Q: What does HSE06 give for Zn5NiO6 (space group C2/m, monoclinic)?
A: The volume is 9.7 A^3/atom.

Q: What does HSE06 give for SrZrO2S (space group P4mm)?
A: The calculated minimum direct band gap is 4.669 eV.